First-principles data

At the r2SCAN level, MgAlGe [Pnma, no. 62] shows a ħω_p of 5.53 eV, a Fermi-surface rms average of v_F of 9.58 ×10⁵ m/s, a product of electrical resistivity ρ and carrier mean free path λ of 16.1 ×10⁻¹⁶ Ω m², a minimum unscreened plasma frequency of 3.09 eV, a largest principal plasma frequency of 6.62 eV and a resistivity–mean free path product along the best axis of 11.3 ×10⁻¹⁶ Ω m².
According to r2SCAN+U+rVV10 shifted to the HSE06 gap, Li2PbMnI6 [R3] has a RI (long-wavelength limit) of 2.25, a high-frequency relative permittivity of 5.07, an optical constant n at 589 nm of 2.38, a birefringence Δn at long wavelengths of 0.004, a birefringence (λ = 589 nm) of 0.001 and an Abbe number (ν_d) of 12.
At the r2SCAN+U level, Ba2CrNpO6 [Fm-3m, no. 225] shows a first-neighbor distance r(Cr–O) of 2.02 Å, a first-neighbor distance r(Np–O) of 2.13 Å and a first-neighbor distance r(Ba–O) of 2.93 Å.
At the r2SCAN level, Ti2RhPtAl2 [P-6m2] shows a spectral extent of optical hyperbolicity of 0.00 eV and an average interband contribution to Im(ε) in the 800–2500 nm range of 49.
At the r2SCAN level, HfNb3Cr8 [P3m1] shows a ħω_p of 2.61 eV, a Fermi-surface rms average of v_F of 2.48 ×10⁵ m/s, a product of electrical resistivity ρ and carrier mean free path λ of 19.9 ×10⁻¹⁶ Ω m², a minimum unscreened plasma frequency of 1.86 eV, a largest principal plasma frequency of 2.91 eV and a resistivity–mean free path product along the best axis of 16.7 ×10⁻¹⁶ Ω m².
According to r2SCAN, Fe7Ge4 [P-6m2, no. 187] has a ħω_p of 4.59 eV, a Fermi-surface rms average of v_F of 4.83 ×10⁵ m/s, a product of electrical resistivity ρ and carrier mean free path λ of 13.4 ×10⁻¹⁶ Ω m², a minimum unscreened plasma frequency of 3.32 eV, a largest principal plasma frequency of 5.11 eV and a resistivity–mean free path product along the best axis of 10.9 ×10⁻¹⁶ Ω m².
According to r2SCAN, Y3HgCd3Ga2 [P-62m, no. 189] has an Y 4d orbital occupancy per atom of 2.3, a band center ε_4d − E_F of occupied Y states of -1.80 eV, a Hg 5d orbital occupancy per atom of 9.9, a band center ε_5d − E_F of occupied Hg states of -7.78 eV, a Cd 4d orbital occupancy per atom of 9.9 and a band center ε_4d − E_F of occupied Cd states of -9.08 eV.
At the r2SCAN level, Y3BeCrS7 [P63, no. 173] shows an Y 4d orbital occupancy per atom of 1.7, a Cr 3d orbital occupancy per atom of 4.8, a DOS-weighted average of E − E_VBM over occupied Cr 3d states of -2.41 eV, a S 3p orbital occupancy per atom of 4.7 and a DOS-weighted average of E − E_VBM over occupied S 3p states of -2.39 eV.
According to r2SCAN, Sr2PuRuO6 [P21/c, no. 14] has a DOS at E_F with SOC of 0.15 per eV per atom.
According to r2SCAN, half-Heusler LiInGe has an absorption cross section per particle volume (C_abs/V) for a small sphere immersed in water, 400 to 700 nm of 8.2 μm²/μm³ and an absorption cross section per particle volume (C_abs/V) for a small sphere immersed in water, 700 to 1350 nm of 2.3 μm²/μm³.
At the r2SCAN level, NbMnGe [P-62m, no. 189] shows a ΔE_f of -0.43 eV per atom.
According to r2SCAN, Au3SnP7 [P21/m, no. 11] has a m_e* of 0.28 m0.